crystal; symmetry; case; functional; remark; result
N on O's site in amorphous InGaZnO4 of low density (5.24 g/cm³); -; at an O site originally bonded to Zn at 1.99 Å, Zn at 2.00 Å, In at 2.05 Å, In at 2.16 Å; HSE06 (relaxed in HSE06); "a learned potential made the glass; not checked against measurements, and a related check on crystals missed; one site in one model"; effective correlation energy U -0.21 eV
4-atom cluster of aluminum on an α-cristobalite SiO2(101) slab terminated with 4.9 single silanols nm⁻²; -; unreacted adsorbed state; r2SCAN+rVV10; "this method missed its lab check; may include a change of the surface itself; rests on an intact structure that is metastable against reacting with the surface; the flat form isn't level"; energy of the heaped or upright form less the flat-lying form -0.09 eV
monoclinic hafnia; P21/c; N_O–H_i pair, charge 0, at a 3-fold site of O, C1 symmetry, local vibrational mode: the highest of 2, mainly a stretch of N-H; HSE06 at r2SCAN's lattice; -; harmonic wavenumber 3421 cm-1
Ru (0001), bare; -; reaction Ru(PhEt)(Et-chd) → Ru(PhEt)* + Et-chd* (Ru(PhEt)(Et-chd) = (1-ethyl-1,4-cyclohexadiene)(ethylbenzene)ruthenium), 1.01 nm² periodic slab model; rev-vdW-DF2//r2SCAN+rVV10; "r2SCAN+rVV10 missed its lab check on barriers; a higher saddle may lie on the way"; transition-state energy (relative to the separated reactants) -1.66 eV